When the recoil ejection of SiF2 from the surface of dimerized Si₀.₅Ge₀.₅(100) (2×1) precovered with one H per dimer atom and loaded with an additional 1.6 HF per nm² (kick along the outward normal to the group SiF2 as a whole, which has 1 Si-Si and 1 Si-Ge bonds to the surface and whose Si lies 1.45 Å below the highest atom, 1.22 nm² cell at 0 K) is calculated with r2SCAN (remark: not checked against measurements), the rigid separation energy of neutral SiF₂ from the surface (no atoms relaxed) is 3.48 eV.
When the recoil ejection of SiCl from the surface of (100)-oriented Si slab with a 2×1 reconstruction and every dimer atom singly terminated by Cl (center-of-mass impulse on SiCl along the outward normal, with its Si atom 1.94 Å below the highest atom and 3 Si-Si bonds to the substrate, cell area 1.18 nm², T = 0 K) is calculated with PBEsol on r2SCAN geometries (remark: the same calculation in r2SCAN missed its lab check on differences between elements' cohesive energies), the rigid separation energy of neutral SiCl from the surface (no atoms relaxed) is 6.16 eV.
We ran r2SCAN+rVV10 on r2SCAN geometries on the recoil ejection of O from the surface of α-quartz SiO2(0001) with 9.7 geminal silanols per nm² (oxygen at a depth of 1.51 Å from the slab's highest atom, attached through 2 O–Si bonds, recoiling perpendicularly outward, 0 K, 1.44 nm² cell) (remark: not checked against measurements) and found that its energy cost of removing a neutral oxygen atom with all atomic positions fixed is 9.65 eV.
We ran PBEsol on r2SCAN geometries on the recoil ejection of F from the surface of clean TiN(100) surface after addition of 11.2 F/nm² (F knocked outward at 0° to the surface normal, no atom higher, 1 F-Ti bond to the substrate, 0.71 nm² supercell at 0 K) (remark: not checked against measurements) and found that its energy cost of removing a neutral fluorine atom with all atomic positions fixed is 5.83 eV.